{"compound": "YZnSn", "space_group": "P6_3/mmc, #194", "method": "DFT-HSE06", "average DOS within approximately ±0.4 eV of the Fermi level [states/eV per atom]": 0.151}
{"compound": "FeIr7", "space_group": "I4/mmm, #139", "system": "manganese substitutional on iron, 1-in-4 replacement", "method": "HSEsol", "average DOS within approximately ±0.4 eV of the Fermi level [states/eV per atom]": 0.586, "spin polarization ratio near the Fermi energy [%]": -2.85, "max. atomic spin moment m_s [μB]": 4.071}